r2SCAN predicts that an O vacancy with added 2 H near the interface of SiO2 on Si(001) (model 2) (1.4 Å into the amorphous SiO2 from interface 1) (remark: one site in one model; shallow levels aren't counted) has a single stable charge state over the full range of EF in the Si gap of 0.00 e.